We ran r2SCAN on tetragonal TiVRu2 (P4/mmm, #123) and found that its Ru quadrupolar asymmetry parameter ηQ is 0.14, its Ru quadrupolar coupling magnitude is 22.3 MHz and its highest pure quadrupole resonance frequency of ruthenium is 6.68 MHz.
We ran r2SCAN+U+rVV10 on monoclinic C6H13Cl2Fe2NO11 (Cc, #9) and found that its number of electrons in occupied 2p states per N atom is 3.9, its N 2p-band center vs. VBM (occupied states) is -6.44 eV, its number of electrons in occupied 1s states per H atom is 0.5, its H 1s-band center vs. VBM (occupied states) is -5.12 eV, its number of electrons in occupied 3d states per Fe atom is 5.7 and its Fe 3d-band center vs. VBM (occupied states) is -5.49 eV.
When cubic LaAgAu2 (Fm-3m, #225) is calculated with r2SCAN, the density is 11.8 g/cm^3.
We ran r2SCAN on orthorhombic MgIr2Ga3 (Cmmm, #65) and found that its L* is 71, its a* is 5, its color parameter b* is 21 and its metric chroma C*ab is 22.